Computed values

1. Co (cobalt metal) in P6_3/mmc, (0001) cleavage through a layer of substitutional Pt on Co sites, 1 Pt per 4 primitive in-plane unit cells (planar density 4.78 × 10¹⁴ cm⁻²), electrically neutral cell, fracture plane between layers initially 1.98 Å apart: r2SCAN+rVV10 on rescaled PBEsol geometries (remark: the same calculation in PBEsol missed its lab check) change in the relaxed work of separation per Pt atom (its segregation energy from the crystal to the new surface, negative if it embrittles) -0.55 eV, relative change in the relaxed work of separation (from the pure crystal's) -8.3 %
2. Ir (iridium) in Fm-3m, (111) cleavage through a layer of substitutional Pt on Ir sites, 1 Pt per 4 primitive in-plane unit cells (planar density 3.91 × 10¹⁴ cm⁻²), electrically neutral cell, fracture plane between layers initially 2.22 Å apart: r2SCAN (remark: this method missed its lab check) change in the relaxed work of separation per Pt atom (its segregation energy from the crystal to the new surface, negative if it embrittles) -0.59 eV, relative change in the relaxed work of separation (from the pure crystal's) -7.3 %